Computed values

Task: estimate the PET-MAD-S 1.6 (machine-learned potential) result for Cu3Pt4 (R3).
Answer: elastic stiffness c44 41.32 GPa, VRH Poisson's ratio 0.388, longitudinal wave velocity of the polycrystalline aggregate 3.941 km/s, shear sound speed (polycrystalline) 1.686 km/s and Θ_D (elastic) 235.8 K

Q: What does LDA give for xenon (Xe) (Fm-3m)?
A: The elastic stiffness c44 is 4.41 GPa and the VRH Poisson's ratio is 0.282.

Q: What does MACE-MPA-0 (machine-learned potential) give for Mn3V4 (R-3m)?
A: The elastic stiffness c44 is 110.2 GPa, the VRH Poisson's ratio is 0.314, the longitudinal wave velocity of the polycrystalline aggregate is 6.702 km/s, the shear sound speed (polycrystalline) is 3.492 km/s and the Θ_D (elastic) is 505.9 K.

Q: What does SevenNet-l3i5 (machine-learned potential) give for Ta5W4Al (P4/mmm)?
A: The elastic stiffness c44 is 79.25 GPa, the VRH Poisson's ratio is 0.388, the longitudinal wave velocity of the polycrystalline aggregate is 4.450 km/s, the shear sound speed (polycrystalline) is 1.901 km/s and the Θ_D (elastic) is 249.1 K.

Q: What does r2SCAN give for SrSc2S4 (I422) (on the lattice of SrAl2S4)?
A: The elastic stiffness c44 is -24.85 GPa.

Measurements on TaB2 (P6/mmm) find a Debye temperature of 452 K (calorimetric, low-temperature heat capacity).
Q: What does SevenNet-0 (machine-learned potential) give for AlB2-type tantalum diboride (P6/mmm)?
A: The elastic stiffness c44 is 68.21 GPa, the VRH Poisson's ratio is 0.357, the longitudinal wave velocity of the polycrystalline aggregate is 5.989 km/s, the shear sound speed (polycrystalline) is 2.824 km/s and the Θ_D (elastic) is 450.6 K.

Task: estimate the MACE-MPA-0+D3(BJ) (machine-learned potential) result for Al2Mg2S3Te2 (P-3m1).
Answer: elastic stiffness c44 10.70 GPa and VRH Poisson's ratio 0.294

Q: What does PET-OMat-S (machine-learned potential) give for Cu2IrCoHf2Sc2 (P-4m2)?
A: The elastic stiffness c44 is 59.44 GPa, the VRH Poisson's ratio is 0.343, the longitudinal wave velocity of the polycrystalline aggregate is 4.363 km/s, the shear sound speed (polycrystalline) is 2.132 km/s and the Θ_D (elastic) is 279.0 K.

Q: What does PET-OMat-S (machine-learned potential) give for Y2IrCo (P4/mmm)?
A: The elastic stiffness c44 is 43.96 GPa, the VRH Poisson's ratio is 0.317, the longitudinal wave velocity of the polycrystalline aggregate is 4.308 km/s, the shear sound speed (polycrystalline) is 2.232 km/s and the Θ_D (elastic) is 275.7 K.

Task: estimate the PBEsol result for AsNi2GaO6 (R3) (on the lattice of SbNi2GaO6).
Answer: elastic stiffness c44 43.90 GPa, maximum local spin moment 1.456 Bohr magnetons, VRH Poisson's ratio 0.318, longitudinal wave velocity of the polycrystalline aggregate 6.028 km/s, shear sound speed (polycrystalline) 3.111 km/s and Θ_D (elastic) 478.2 K

Task: estimate the HISS result for CuHfSi2 (P4/nmm).
Answer: elastic stiffness c44 129.5 GPa, VRH Poisson's ratio 0.233, longitudinal wave velocity of the polycrystalline aggregate 5.761 km/s, shear sound speed (polycrystalline) 3.400 km/s and Θ_D (elastic) 454.5 K

Q: What does PET-OMat-S (machine-learned potential) give for Ni4Ta3 (I4/mmm)?
A: The elastic stiffness c44 is 91.20 GPa and the VRH Poisson's ratio is 0.343.